DFT results

- Be₂Cd₂HgSe₅ (R3m): SevenNet-0+D3(BJ) (machine-learned potential) single-crystal elastic constant C44 9.35 GPa, polycrystalline Poisson's ratio ν (Hill average) 0.390, polycrystalline longitudinal elastic wave velocity v_l 3.632 km s⁻¹, transverse acoustic velocity v_T in polycrystalline form 1.542 km s⁻¹, θ_D from the mean sound velocity 180.6 K
- Ge₂N₈Si₃Sn (R3̄m): PET-OMat-S+D3(BJ) (machine-learned potential) single-crystal elastic constant C44 172.0 GPa, polycrystalline Poisson's ratio ν (Hill average) 0.189, Vickers hardness (empirical model) 28.01 GPa, polycrystalline longitudinal elastic wave velocity v_l 9.238 km s⁻¹, transverse acoustic velocity v_T in polycrystalline form 5.721 km s⁻¹, θ_D from the mean sound velocity 882.7 K